{"formula": "CaAl2O4", "sg": "P21/m", "case": "Li on Ca's site, in the growth that favours it most", "xc": "r²SCAN with HSE06 band edges", "remark": "further charges may be stable", "charge-state +1 formation energy (E_F at the VB maximum) [eV]": 3.09, "charge-state 0 formation energy (E_F at the VB maximum) [eV]": 2.11, "charge-state -1 formation energy (E_F at the VB maximum) [eV]": 3.44}
{"formula": "zirconium platinum selenide Zr6PtSe2", "sg": "P-62m", "case": "Se diffusion via vacancies, path: the easiest", "xc": "r²SCAN on a learned potential's paths", "migration energy [eV]": 0.94}
{"formula": "monoclinic wolframite scandium niobate", "case": "O self-interstitial", "xc": "r²SCAN with HSE06 band edges", "number of singly occupied orbitals in the +2 charge state": 0.00, "number of singly occupied orbitals in the +1 charge state": 1, "number of singly occupied orbitals in the 0 charge state": 0.00, "number of singly occupied orbitals in the -2 charge state": 0.00}
{"formula": "yttrium copper selenide YCuSe2", "sg": "C2/m", "case": "H interstitial defect", "xc": "r²SCAN with HSE06 band edges", "(−/+) CTL above the VBM [eV]": 0.89, "(−/+) CTL below the CBM [eV]": 1.08}